Simulation summary

formula & case & functional & remark & result \\
\hline
surface reaction Mo((CH$_{3}$)$_{3}$CN)_ads → Mo_ads + (CH$_{3}$)$_{3}$CN_ads on Mo(111) & - & RPBE//rev-vdW-DF2 & this method puts whole depositions too far uphill & reaction energy at infinite separation of the adsorbed species 0.47 eV \\
bare Ru(0001) & reaction Hf(NEtMe)4 → Hf(NEtMe)3* + NEtMe* (Hf(NEtMe)4 = tetrakis(ethylmethylamido)hafnium) at a full inhibitor layer of pyridine (bound by pyridine → pyridine*; 2.5 per nm²), 1.57 nm² cell & r2SCAN+rVV10 & not checked against measurements; the inhibitors move aside, over an unknown barrier & energy change of reaction from isolated reactants to adsorbed products -0.83 eV \\
amorphous SiO2 with 4.1 OH per nm² & reaction O-[C4H12NSi]* + HfCp(OMe)3 → O-Hf(C5H5)(OMe)2* + [C4H12NSi]OMe (HfCp(OMe)3 = (cyclopentadienyl)trimethoxohafnium) at a full inhibitor layer of bis(dimethylamino)dimethylsilane (bound by SiMe2(NMe2)2 + H* → SiC4H12N* + C2H7N; 2.1 per nm²), 1.45 nm² cell & rev-vdW-DF2//r2SCAN+rVV10 & not checked against measurements; one patch of a glass that a learned potential made; the slab has a lower form & energy change of reaction from isolated reactants to adsorbed products 0.28 eV \\